With DFT (r2SCAN), we obtain for the (10-13) surface of LiYTe2 (P-3m1) a surface formation energy of 0.38 J/m².
With DFT (r2SCAN), we obtain for the HfTiCu(11-20) surface (#194) a surface formation energy of 1.81 J/m².